First-principles data

According to isotropic Eliashberg theory in r2SCAN, AlB2-type B2Y has a superconducting temperature by isotropic Eliashberg theory in r2SCAN of 0.9 K.

According to isotropic Eliashberg theory in r2SCAN, CNbTa (No. 156) has a superconducting temperature by isotropic Eliashberg theory in r2SCAN of 0.0 K.